Simulation summary

[PBEsol] ZrCoNiZn [F222, #22], +3% biaxial strain parallel to (110) (remark: doubtful: it relaxed to a cell whose proportions differ from the given one's by over 8%): V/N = 13.7 Å³ per atom
[PET-OMat-S (machine-learned potential)] PbCdSn2Se4 [Imma, #74]: V/N = 27.5 Å³ per atom